Calculated properties

Task: estimate the r2SCAN shifted to the HSE06 gap result for Sc₃Cu₃Sb₄ (I-43d).
Answer: refractive index at long wavelengths 5.13, electronic permittivity 26.3, refractive index at 589 nm 4.78, onset of direct absorption at 1 per μm 0.76 eV, calculated onset above band gap 0.20 eV and onset of direct absorption at 10 per μm 1.17 eV